Calculated properties

## defect complex of an oxygen vacancy and an added hydrogen atom near the a-HfO2/a-SiO2 heterointerface, in the amorphous HfO2, 5.5 Å away from interface 1
DFT-r2SCAN results
remark: one site in one model; a lower structure may be missing; the passivant doesn't stay bonded at the defect; not checked against measurements
E_b(H) referenced to H interstitial 3.8 Å inside a-HfO2, bound > 0, E_F = E_V of a-HfO2: -0.03 eV